Calculated properties

- freestanding (101)-oriented tetragonal ZrO2 (P42/nmc) thin film with a thickness of 5 cation layers, Miller indices referred to a 3.6 × 3.6 × 5.2 Å cell, 1 NH3 adsorbed per 45 Å² surface cell on each side: LDA on r2SCAN+rVV10 geometries (remark: not checked against measurements; sensitive to the arrangement of H) absolute difference in E_vac between the top and bottom surfaces 0.01 eV
- a free-standing (100) film of 8 cation layers cut from tetragonal (P42/nmc) HfO2, indexed on a 3.6 × 3.6 × 5.2 Å cell, with 5 H2O taken up on each face per 37 Å² cell: r2SCAN+rVV10 (remark: not checked against measurements; it may have no barrier to the lower form; some molecules are loosely bound and turn easily; sensitive to the arrangement of H; only metastable) absolute difference in E_vac between the top and bottom surfaces 0.00 eV